Computed values

Rh2HfSn (P63/mmc)
functional: r²SCAN
volumetric mass density: 11.79 g cm⁻³
ΔE vs. competing phases: 108 meV per atom
E_coh: 5.86 eV/atom
total density of states (TDOS) at EF: 0.56 per eV per atom